r2SCAN ΔSCF on r2SCAN+rVV10 geometries run on hydroxylated MgO(111) (13.1 bridging OH/nm²), C atom (in CH3O3S; bonded to 3 H and S) of the adsorbed product of the step OH* + MeSO3H → O3SMe* + H2O, surface concentration Γ = 1.09 nm⁻² (remark: its lab check passed, but had no case like this; the product may have lower forms) finished: C 1s binding energy (referenced to the vacuum level of the adsorbate-free surface, calibrated to one measured line) = 289.08 eV
HSE06 run on Mg and Zr co-doped wurtzite GaN (8.33% and 8.33% of cation sites, respectively), stress-free, Ga₄₀Mg₄Zr₄N₄₈ SQS supercell, one configuration (remark: the same calculation in r2SCAN+rVV10 missed its lab check) finished: high-frequency dielectric constant perpendicular to the c axis = 5.25, ε_zz^∞ (z ∥ c) = 5.41